DFT results

Calculations on ScMnAsO [P4/nmm] (up-up-down-down magnetic structure) with GGA-PBEsol yield a lattice constant a of 3.700 Å, a lattice constant c of 8.146 Å, a density of 5.684 g/cm³ and a mean distance to the nearest neighbour of 2.217 Å.
With TASK, we obtain for HfH2S2 [C2/m] (remark: doubtful) an electron effective mass of 0.66 m_e.
Calculations on HfPt2SSe5 [P3m1] with HSE06+D3(BJ) yield a calculated smallest direct gap of 1.395 eV.
Calculations on Nb2W5 [R-3m] (-2% biaxial strain parallel to (11-20)) with GGA-PBEsol yield a calculated band gap of 0.00 eV.
With r²SCAN, we obtain for Bi2LaAlO6 [R3] a formation energy of -2.29 eV/atom.
Calculations on sodium aluminum fluoride [I4/mmm] with DD-PBE0 yield a calculated smallest direct gap of 11.87 eV.
Calculations on NaRhS2 [R3m] with r2SCAN+rVV10 (remark: doubtful: it includes the strain energy of another functional's geometry) yield a formation energy of -0.97 eV/atom.
With SevenNet-0 (machine-learned potential), we obtain for TiTaGe [I4/mmm] a shear modulus (Hill average) of 46.62 GPa, a Young's modulus (Hill average) of 127.6 GPa, an elastic constant C11 of 189.8 GPa, an elastic constant C12 of 144.1 GPa, an elastic constant C13 of 123.6 GPa and an elastic constant C33 of 314.5 GPa.
Calculations on LiTaO2 [P-6m2] with SCAN (remark: doubtful: it includes the strain energy of another functional's geometry) yield an energy relative to the P63/mmc order of 653.3 meV/atom.
With GGA-PBEsol, we obtain for Fe2Pt3Pd2 [C2/m] (at the lattice parameters of Fe2Pt3Ni2) a magnetic moment of 0.97 μB/atom.
With EAM (force field), we obtain for AuAg [I4_1/amd] (initialized in the I41/amd phase) a shear modulus (Hill average) of 34.00 GPa, a Young's modulus (Hill average) of 94.33 GPa, an elastic constant C11 of 159.8 GPa, an elastic constant C12 of 123.8 GPa, an elastic constant C13 of 129.3 GPa and an elastic constant C33 of 171.2 GPa.
With optPBE-vdW, we obtain for Mg2SiTe4 [I-42m] (remark: doubtful) a hole mass (harmonic mean over directions) of 0.986 m_e.
Calculations on Al4Co [Cmmm] with mBEEF yield a calculated band gap of 0.00 eV.
With HSEsol, we obtain for a 2D sheet of SnInScTe4 a calculated band gap of 0.21 eV.
Calculations on RhPt2AlGa [Cmmm] (+2.4% biaxial strain in the (100) plane) with GGA-PBEsol yield a volume of 14.8 Å³/atom.
Calculations on Ge4TeF6 [R3] with r2SCAN+rVV10 yield an electron effective mass of 0.75 m_e.
Calculations on ZrCu8 [I4/mmm] with EAM (force field) yield a shear modulus (Hill average) of 38.07 GPa, a Young's modulus (Hill average) of 102.1 GPa, an elastic constant C11 of 182.7 GPa, an elastic constant C12 of 51.64 GPa, an elastic constant C13 of 93.12 GPa and an elastic constant C33 of 124.4 GPa.
With HSE12s, we obtain for NaAgGa2Te4 [I-42m] a calculated smallest direct gap of 0.922 eV.
Calculations on C6H9N3S2 [P2_1] (at a pressure of 1.5 GPa) with GW (G0W0 from r2SCAN) yield a calculated smallest direct gap of 3.763 eV.
With GGA-PBEsol, we obtain for Pb2Mg2SnSe5 [R3m] a density of 6.524 g/cm³, a mean distance to the nearest neighbour of 2.868 Å, a lattice constant a of 4.112 Å, a lattice constant c of 101.9 Å and a mean distance from the Mg site to its 6 nearest neighbours of 2.784 Å.
With MACE-MPA-0 (machine-learned potential), we obtain for Sc5C [R-3m] a formation energy of -0.22 eV/atom.
Calculations on Pb2Sn2SeS3 [Cmmm] with r2SCAN+rVV10+SOC yield a volume of 25.8 Å³/atom.
With r²SCAN, we obtain for Nb3Mo7 [C2/m] a lattice constant a of 13.53 Å, a lattice constant b of 4.510 Å, a lattice constant c of 5.551 Å, a density of 9.693 g/cm³, a mean distance to the nearest neighbour of 2.749 Å and a β of the conventional cell of 105.9 °.
Calculations on Ge5SnS5Te [P3m1] with GGA-PBEsol yield a formation energy of -0.19 eV/atom.
With GGA-PBEsol, we obtain for double perovskite Sr2NiReO6 (remark: doubtful: two programs disagree under PBEsol) a largest spin moment on one atom of 1.348 μB.
With MACE-MPA-0 (machine-learned potential), we obtain for MgLa2CoCd [P4/mmm] (remark: without LO-TO splitting) a highest zone-center phonon of 313 cm-1.
Calculations on Li8SnPbO8 [Amm2] with GW (G0W0 from r2SCAN) yield a calculated band gap of 4.14 eV.
With B3PW91, we obtain for natrochalcite-type RbH3Cu2S2O10 (remark: not the ground state) a magnetic moment of 0.11 μB/atom.
Calculations on ordered Cd0.2Zn0.8O [I4/mmm] with LDA (remark: doubtful: it includes the strain energy of another functional's geometry) yield a formation energy of -1.58 eV/atom.
With vdW-DF3-opt1, we obtain for Nb3Mo3SnGe [R3] a volume of 16.5 Å³/atom.
With r²SCAN, we obtain for Ir3Pt2Ni [C2/m] a bulk modulus of 314 GPa.
With r²SCAN, we obtain for ordered BaMg0.75Zn0.25 [P4/mmm] (-1.2% biaxial strain parallel to (001)) a lattice constant a of 4.199 Å, a lattice constant c of 17.82 Å, a density of 3.636 g/cm³, a mean distance to the nearest neighbour of 3.677 Å, a shortest distance from Zn to its first shell of neighbours of 3.555 Å and a longest distance from Zn to its first shell of neighbours of 3.555 Å.